Simulation summary

Crystal  Space group  System  Theory  Remark  Result
Ta3VPt8Ni4  I222  -  N12  doubtful: it includes the strain energy of another functional's geometry  TaPt2Ni–VPt2Ni mixing energy (I-4m2 endmembers as reference) 3.893 meV atom⁻¹
Pd9CuIn2  P4/mmm  neutral In-on-Pd antisite (In_Pd) (site 1 of 4), 24-atom cell, chemical potentials of the pure elements  r2SCAN+D3(BJ)-ATM  -  defect formation enthalpy ΔHf -1.71 eV
SrMgS2O8  R-3  neutral O vacancy (V_O) (4-fold site), 48-atom cell, chemical potentials of the pure elements  MACE-MPA-0+D3(BJ) (machine-learned potential)  -  defect formation enthalpy ΔHf 3.16 eV
SrRhPdP2 (100)  I-4m2  slab thickness = 4.1 Å  hybrid DFT (HSE06)  -  electronic DOS in a window of about ±0.2 eV centered on the Fermi energy 0.491 states/eV per atom
Tl2InTiCl6  R-3  I dopant on a Cl site (I_Cl), substituted fraction x = 1/18  HISS  -  theoretical occupied-unoccupied gap 3.370 eV; total magnetic moment per cell 3 μB; maximum local spin moment 0.885 μB
AgIn2PSe2  I-4m2  -  DFT (PBEsol)  -  VRH shear modulus G 18.32 GPa; VRH-averaged elastic modulus E 49.70 GPa; second-order elastic constant C11 88.91 GPa; second-order elastic constant C12 34.09 GPa; second-order elastic constant C13 49.79 GPa; second-order elastic constant C33 74.61 GPa
TiTa2W2Mo4  C2/m  (001) surface, 13.4 Å film  DFT (r2SCAN)  -  electron work function 4.67 eV
Y2Ni8InSnAl4  C2/m  -  DFT (r2SCAN)  -  vL (polycrystal) 4.726 km s⁻¹; polycrystalline shear wave velocity 2.537 km s⁻¹; θD^el 337.9 K
Hf4Zr3Ti  Pmn21  -  hybrid DFT (HSE06)  doubtful: it includes the strain energy of another functional's geometry  enthalpy of formation 0.03 eV atom⁻¹
In2Al3PAs4  I-4m2  neutral As interstitial (As_i), 30-atom cell, chemical potentials of the pure elements  hybrid DFT (HSE06)  doubtful: it includes the strain energy of another functional's geometry  defect formation enthalpy ΔHf 3.02 eV
TaSi2  P3212  Li substituting for Ta, 1 in 9  MACE-MPA-0 (machine-learned potential)  -  substitutional energy 2.33 eV
RuPtNi3Al5 (110)  P4mm  slab thickness = 8.4 Å  HSE12  -  electron work function 4.88 eV
HfV6Ga6  Immm  neutral Ga vacancy (13-fold site), 26-atom cell, from the pure elements  DFT (PBEsol)  doubtful: it relaxed to a cell whose proportions differ from the given one's by over 8%  defect formation enthalpy ΔHf 3.21 eV
RbUAuSe3  Cmcm  (110) surface, 7.9 Å film  DFT (PBEsol)  -  surface energy σ 0.52 J/m^2
Ag2CdGeTe4  I-42m  Sb dopant on a Ge site (Sb_Ge), substituted fraction x = 1/4  DFT (LDA)  -  theoretical occupied-unoccupied gap 0.000 eV
SrReO3  C2/m  -  GW (G₀W₀@r2SCAN)  -  theoretical largest spacing between adjacent energy levels near the Fermi level 2.207 eV; theoretical occupied-unoccupied gap 2.207 eV
Lu3In3Te2Se4  P1  -  DFT (r2SCAN)  doubtful  me* 0.38 m0
Cu3Pd3In2SnSb  Pm  -  OFR2  doubtful: it includes the strain energy of another functional's geometry  enthalpy of formation -0.21 eV atom⁻¹
Ti2PSe2  R-3m  sheet, 1 layer  HISS  -  theoretical band gap 0.00 eV
wurtz-stannite Cu2CdSiSe4  -  Ru dopant on a Cd site (Ru_Cd), substituted fraction x = 1/4  hybrid DFT (HSE06)  -  theoretical largest spacing between adjacent energy levels near the Fermi level 1.095 eV; theoretical occupied-unoccupied gap 1.095 eV
RbNiBr3  P63/mmc  neutral Ni vacancy, 30-atom cell  DD-PBE0  not the ground state; doubtful: the k-mesh, or the interpolation on it, may be too coarse  theoretical largest spacing between adjacent energy levels near the Fermi level 2.560 eV
LiCu2TaSeS3  Cm  -  DFT (PBEsol)  -  average distance between Se and its 4 nearest neighbours 2.505 Å; average distance between S and its 4 nearest neighbours 2.360 Å
Ga5Al3P5As3  P1  Si dopant on an Al site (Si_Al) (next to 1 As, 1 Ga and 2 P), substituted fraction x = 1/6  DFT (r2SCAN)  -  substitutional energy 1.38 eV
In2Ga2Al3As7  Cm  neutral As vacancy (site 2 of 7), 56-atom cell, from the pure elements  DFT (LDA)  doubtful: it includes the strain energy of another functional's geometry  defect formation enthalpy ΔHf 2.29 eV
LuBiO3 (11-20)  R3c  slab thickness = 11.8 Å  hybrid DFT (HSE06)  -  ionization potential (IP) 6.47 eV
Hf6BGe2  P31m  Ta dopant on a Hf site (Ta_Hf) (14-fold site), substituted fraction x = 1/18  DFT (PBEsol)  -  electronic DOS in a window of about ±0.4 eV centered on the Fermi energy 0.576 states/eV per atom
ZrTiN  Pmmn  (100) surface, 9.5 Å film  HISS  -  electronic DOS in a window of about ±0.2 eV centered on the Fermi energy 0.590 states/eV per atom
Cr2TiTa2C5  R3m  Nb dopant on a Ti site (Nb_Ti), substituted fraction x = 1/4  DFT (PBEsol)  not the ground state; doubtful: the cells may differ in a second way, such as a distortion that only some of them made, so their differences needn't come from the stated change  substitutional energy 0.39 eV
scheelite CaWO4  -  -  hybrid DFT (HSE06)  -  theoretical largest spacing between adjacent energy levels near the Fermi level 5.704 eV; theoretical occupied-unoccupied gap 5.704 eV
Cd5S4Te (100)  I-4m2  slab thickness = 4.2 Å  DFT (PBEsol)  -  CBM depth below vacuum 3.82 eV
CdZnO2  Cmmm  Al dopant on a Cd site (Al_Cd), substituted fraction x = 1/8  GAM  doubtful: it includes the strain energy of another functional's geometry  substitutional energy -2.96 eV
Ir2Rh  I41/amd  (001) surface, 5.7 Å film  TASK  -  electronic DOS in a window of about ±0.2 eV centered on the Fermi energy 1.315 states/eV per atom